compound; space group; case; functional; strain energy [meV atom⁻¹]; axial stress under uniaxial loading (tensile positive) [GPa]
In5P2As2Sb; Cm; +1.6% uniaxial strain along [100]; r2SCAN+D3(BJ)-ATM; 2.076; 1.474